Task: estimate the harmonic transition-state theory on rev-vdW-DF2 result for MoO₂(NH₃)Cl_ads → MoO₂Cl_ads + NH₃_ads on Mo₂N(001) (β phase, Mo/N surface termination) (remark: this method missed its lab check on barriers; the program warned about an electronic state; DFT didn't follow the whole path).
Answer: log10 of the backward rate constant in site⁻¹ s⁻¹ at 300 °C and unit coverages 10.3

Q: What does r²SCAN+rVV10//rev-vdW-DF2 give for SiH₃F(ads) → SiH₃(ads) + F(ads) on Si-terminated NiSi₂(111) (remark: the same calculation in rev-vdW-DF2 missed its lab check)?
A: The forward activation barrier from the adsorbed reactant is 0.93 eV and the ETS − E(gas-phase reactant) is 0.68 eV.

Q: What does a collision-limit estimate on ωB97M(2)//PBE0-D3(BJ) give for the gas-phase reaction TaPhF4 → TaF4 + Ph (remark: not checked against measurements)?
A: The upper limit of log10 k∞ (k∞ in s⁻¹) at 200 °C is -18.5, the upper limit of log10 k∞ (k∞ in s⁻¹) at 300 °C is -11.8 and the upper limit of log10 k∞ (k∞ in s⁻¹) at 400 °C is -7.1.

Task: estimate the PBE0-D3(BJ)/SMD//B3LYP-D4 with no outer waters result for the aqueous conversion of [Sc(C4H4O6)(H2O)4]⁺ (pentagonal bipyramidal, singlet, ligand bound by 1 alcohol OH and 2 carboxyl O, protonated at alcohol O and coordinated alcohol O) to [Sc(C4H4O6)(H2O)5]⁺ (square antiprismatic, singlet, ligand bound by 1 alcohol OH and 2 carboxyl O, protonated at alcohol O and coordinated alcohol O) (balanced by liquid water; ligand, in any protonation state: L-tartrate) (remark: not checked against measurements).
Answer: Gibbs energy change under standard-state conditions at 25 °C 19.1 kJ mol⁻¹

Task: estimate the HSE06-D3(BJ)//r²SCAN+rVV10 result for the etch step (*Si)Si(OH)3 + H2O(g) → *SiH + Si(OH)4(g) (H2O breaking the last Si-Si back bond; once the site has reacted with 2 H2O) on Si(111), with one H on each top Si atom (1.15 nm² cell) (remark: r2SCAN+rVV10 missed its lab check on barriers; may include the relief of strain in an etched pit).
Answer: reverse barrier from the adsorbed products 2.63 eV

Task: estimate the harmonic transition-state theory on rev-vdW-DF2 result for the reaction Al(CH3)* → Al* + CH3* on Al/Ni-terminated NiAl(110) precovered with 12.8 Al per nm² (slab area 0.94 × 10⁻¹⁴ cm² per cell) (remark: this method missed its lab check on clean surfaces' barriers; the surface itself rearranges).
Answer: log10 of the backward rate constant in site⁻¹ s⁻¹ at 300 °C and unit coverages 9.5

Task: estimate the r²SCAN with spin–orbit coupling + Boltzmann transport with a constant relaxation time result for tetragonal calcium rhodium phosphide CaRh₂P₂ in I4/mmm (r2SCAN lattice parameters and atomic positions) (remark: the same calculation in r2SCAN missed its lab check on Hall coefficients for a constant mean free path; so anisotropic that a polycrystal's value can lie far from the mean).
Answer: ordinary Hall coefficient R0 at 295 K in a weak field parallel to a (negative for electron-like carriers) -1.24 ×10⁻¹⁰ m³/C, normal Hall coefficient at 295 K in a weak magnetic field parallel to c (negative for n-type conduction) 1.21 ×10⁻¹⁰ m³/C and ordinary Hall effect (OHE) coefficient averaged over orientations at 295 K (weak field, negative for electrons) -0.425 ×10⁻¹⁰ m³/C

Task: estimate the rev-vdW-DF2 result for the reaction Ti(NH)F4* + H* → Ti(NH)F3* + HF* on N/Ti-terminated TiN(100) (remark: this method missed its lab check; a reactant or product has no intact minimum).
Answer: ETS − EIS, with the reactants adsorbed separately as the initial state 1.32 eV

Task: estimate the harmonic transition-state theory on r²SCAN+rVV10//rev-vdW-DF2 result for CH₂C(O)O* dissociation into CH₂* and CO₂* on Co(0001) (remark: the same calculation in rev-vdW-DF2 missed its lab check on barriers).
Answer: decadic logarithm of the forward rate coefficient in s⁻¹ at 200 °C 4.1, decadic logarithm of the forward rate coefficient in s⁻¹ at 300 °C 5.7, decadic logarithm of the forward rate coefficient in s⁻¹ at 400 °C 6.8 and log10 of the backward rate constant in site⁻¹ s⁻¹ at 300 °C and unit coverages 9.1

Q: What does scalar-relativistic LDA give for a pair of neutral Li and Mo atoms in vacuum (zero of energy at infinitely separated atoms, lowest electronic state obtained) (remark: not checked against measurements)?
A: The interaction energy at a separation of 0.1 Å is 8634.6 eV, the interaction energy at a separation of 0.125 Å is 5960.1 eV, the interaction energy at a separation of 0.15 Å is 4310.9 eV, the interaction energy at a separation of 0.2 Å is 2511.9 eV, the interaction energy at a separation of 0.25 Å is 1628.6 eV and the interaction energy at a separation of 0.3 Å is 1120.2 eV.

Q: What does HSE06 on r²SCAN geometries give for a Ga atom (bonded to 5 O; to 6 O without the defect; 3.88 Å from the defect) at interstitial H (charge -1; as a hydroxyl; nearest metals Ga at 2.4 Å, Zn at 2.7 Å, Ga at 2.9 Å, In at 3.1 Å and In at 3.2 Å) in a-In–Ga–Zn–O with cation ratio In:Ga:Zn = 1:3:2 (remark: such values missed their lab check; a learned potential made the glass; metals trap two of the electrons, and in HSE06 such forms are almost never as stable as charge +1; includes a lasting rearrangement of the glass)?
A: The gallium-71 quadrupolar coupling C_Q is 16.5 MHz.

Task: estimate the ωB97X-D3(BJ) result for gaseous Zr(tBu)Cl3 (name: (tert-butyl)trichlorozirconium).
Answer: Zr Hirshfeld charge 0.61 e, sum of Hirshfeld atomic charges over the CMe₃ group -0.03 e and Hirshfeld partial charge on each chlorine atom -0.19 e

Task: estimate the r²SCAN with semicore states result for an In atom (bonded to 6 O at 2.17 to 2.25 Å) in amorphous In-Ga-Zn oxide (In:Ga:Zn = 10:1:1) (defect-free, quenched sample 4) (remark: such values missed their lab check, which had only other elements; a learned potential made the glass).
Answer: ¹¹⁵In nuclear quadrupole coupling constant (C_Q) 181 MHz

Q: What does r2SCAN meta-GGA give for interstitial Ag (Agᵢ) diffusion in cubic Ta (tantalum metal) in Im3̄m (remark: not checked against measurements; activation energies built on it missed their lab check)?
A: The activation energy for migration in three dimensions is 0.11 eV.

Q: What does r²SCAN+rVV10//rev-vdW-DF2 give for the reaction CH3N(C)CH3* → CH3N(C)CH2* + H* on Ru(0001) (remark: the same calculation in rev-vdW-DF2 missed its lab check)?
A: The forward activation barrier from the adsorbed reactant is 0.83 eV.

Task: estimate the r²SCAN-D4//ωB97X-D3(BJ) result for the gas-phase dissociative electron attachment e⁻ + TeMe(SiH3) → Te(SiH3)⁻ + CH3 (remark: not checked against measurements).
Answer: thermodynamic threshold energy at 0 K -0.36 eV

Task: estimate the B3LYP-D4/C-PCM with no outer waters result for [In(NH₃)₅(H₂O)]³⁺(aq) (six-coordinate octahedral, total spin 0).
Answer: shortest bond length from In to ammonia 2.264 Å, longest bond length from In to ammonia 2.271 Å and In–OH₂ distance 2.333 Å

Q: What does DFT-LDA give for polar orthorhombic (Pca21) Hf0.5Zr0.5O2 with La on 6.25% of the cation sites, Ce on 3.12% of the cation sites and compensating vacancies on 1.56% of the O sites (stress-free, one quasi-random Zr15Hf14La2CeO63 cell, single domain, axis 1 the long one and 3 along the polarization as counted from fluorite) (remark: not checked against measurements)?
A: The piezoelectric tensor component e33 is -1.55 C/m2, the piezoelectric tensor component e31 is -0.73 C/m2, the piezoelectric tensor component e32 is -1.38 C/m2, the piezoelectric tensor component e15 is -0.07 C/m2 and the piezoelectric tensor component e24 is 0.75 C/m2.

Q: What does ωB97M-V//ωB97X-D3(BJ) give for loss of Cl⁺ from gas-phase GeOCl₂⁺ leaving neutral GeOCl (remark: not checked against measurements)?
A: The D(0 K) is 5.97 eV.

Task: estimate the r²SCAN on HSE06 geometries result for a pair made of a Mg-for-Zn substitution and antisite Zn on the Ga sublattice in monoclinic InGaZnO₄ (IGZO) in P2/m (Ga and Zn ordered in rows, charge 0, spin 1/2, about C1 symmetry, nucleus: Zn with 4 O at 1.94 to 1.99 Å, part of the defect, 2.54 Å from the atom with the most spin) (remark: the isotropic part lacks core polarization).
Answer: a_iso(⁶⁷Zn) -19.3 MHz and b(⁶⁷Zn) (hyperfine convention A∥ = a + 2b) 3.86 MHz

Task: estimate the PBE0-D3(BJ)//ωB97X-D3(BJ) result for the gas-phase dissociative ionization e⁻ + SiF3(NHtBu) → SiF3⁺ + NHtBu + 2 e⁻ (remark: not checked against measurements).
Answer: thermodynamic threshold energy at 0 K 13.91 eV

Q: What does ωB97M-V//ωB97X-D3(BJ) give for the gas-phase dissociation HfH(vinyl)3 → HfH(vinyl)2 + C2H3 (remark: not checked against measurements)?
A: The D_0 is 3.78 eV.

Task: estimate the r²SCAN on r²SCAN+rVV10 geometries result for a surface O atom (bonded to Si, and to Ga of the adsorbate; accepting an H bond from O; 0.3 Å below the adsorbate-free surface's top heavy atom) beside the adsorbed product of the step O-GaMe2* + O3 → O-GaMe(CH2-OOOH)* (earlier: GaMe3 binds at O-H and loses Me as CH4) on α-cristobalite SiO₂(101) with 4.9 Q³ silanols/nm² (adsorbate coverage of 0.61 per nm²) (remark: the product may have lower forms).
Answer: net Bader charge of the oxygen atom in the ground state -1.50 e and q_Bader(O) with the core hole (hole charge included) -0.86 e

Task: estimate the HSE06 on r²SCAN+rVV10 geometries result for a t-Hf₀.₅Zr₀.₅O₂ (110) slab in vacuum (P42/nmc, 6 cation layers) (Miller indices referred to a 3.6 × 3.6 × 5.2 Å cell, alternating Hf and Zr planes, 1 HF adsorbed per 26 Å² cell on each surface) (remark: not checked against measurements; it may have no barrier to the lower form; sensitive to the arrangement of H; only metastable).
Answer: magnitude of the vacuum potential step across the slab 0.01 eV and Δ(E_vac − E_VBM) relative to the bare film (bulk VBM, mean of the two faces) -0.01 eV

Task: estimate the rev-vdW-DF2 result for the (10-10) surface of Pd2Si in P-62m (outer planes as cut: Pd2Si/Pd/Si/Pd at depths of 0.0/1.5/1.9/2.2 Å) (remark: not checked against measurements).
Answer: surface energy 1.64 J/m2

Task: estimate the ωB97X-D3(BJ) result for Ir(CH₂CHCH₂)(CO)₃ + SiH₂Cl₂ → IrCl(CO)₃ + SiH₂ClCH₂CHCH₂ (gas-phase ligand exchange).
Answer: interatomic distance R(Ir-Cl) of the newly created bond in the first product 2.33 Å, Mayer bond order of the first product's new iridium–chlorine bond 0.75, Hirshfeld partial charge on the Ir atom of the first product 0.00 e, Si-C distance (new bond, second product) 1.87 Å, MBO of the newly formed Si–C bond in product 2 1.05 and Hirshfeld partial charge q(Si) in the second product 0.34 e

Q: What does GGA-PBEsol give for a Zr vacancy in rock-salt zirconium mononitride in Fm3̄m (remark: not checked against measurements)?
A: The isotropic elastic dipole (positive for lattice expansion) is -5.1 eV.

Q: What does ωB97M-V/SMD//B3LYP-D4 with no outer waters and a literature proton hydration energy give for the aqueous-phase conversion of [GeF(OH)₄]⁻ to [GeF(OH)₅]²⁻ that consumes H₂O and liberates H⁺ (remark: this method missed its lab check; the method's mean absolute error on like measurements is 4.1 log units)?
A: The −log₁₀ Ka (T = 25 °C) is 17.7 and the ΔG° of reaction at 25 °C is 101.1 kJ mol⁻¹.

Task: estimate the HSE06 hybrid DFT result for a Si atom (bonded to 4 O at 1.57 to 1.76 Å; 2.6 Å from the defect's centre; 5.4 Å into the amorphous SiO2 from the interface at the C face (000-1) of 4H-SiC) at an O vacancy (charge +2; 3.8 Å into the amorphous SiO2 from the interface at the C face (000-1) of 4H-SiC) in a stack of SiO₂ on the basal planes of 4H-SiC (remark: one small model of the interface; atoms move off their sites).
Answer: IAO partial charge on Si in the ground state 1.86 e

Task: estimate the r2SCAN meta-GGA result for C at the asymmetric 31° grain boundary (-5 -3 4)/(-3 2 1) in θ-CuAl2 (lowest-energy solute arrangement identified, 5.44 per nm²) (remark: the solute changed the boundary's structure; a lower structure may exist).
Answer: shortest C-Al contact 1.96 Å and Voronoi volume averaged over the carbon impurity atoms 10.0 Å³

Q: What does HSE06 on r²SCAN geometries give for an O atom (bonded to 3 Ga; 3.16 Å from the defect) at an O vacancy holding two H (charge +2; as one H on metal and a hydroxyl; the missing O was bonded to 3 Ga; nearest metals Ga at 1.8 Å, Ga at 1.9 Å, Ga at 2.2 Å, Ga at 2.8 Å and Ga at 2.9 Å) in Ga₂O₃ with an amorphous structure (remark: such values missed their lab check; a learned potential made the glass)?
A: The C_Q (e²qQ/h) of ¹⁷O is 5.10 MHz.

Q: What does HSE06 hybrid DFT give for a native Hf interstitial in monoclinic hafnia in P2₁/c (charge -1, spin 1/2, about C1 symmetry, nucleus: Hf with 6 O at 2.11 to 2.50 Å and 3 Hf at 2.61 to 2.84 Å, part of the defect and with the most spin) (remark: hardly checked against measurements for such a metal; the orbital term is left out, and may be large; the isotropic part lacks core polarization)?
A: The ¹⁷⁷Hf Fermi contact hyperfine interaction is 139 MHz and the ¹⁷⁷Hf dipolar HFC A_dip (A∥ = A_iso + 2A_dip) is 29.0 MHz.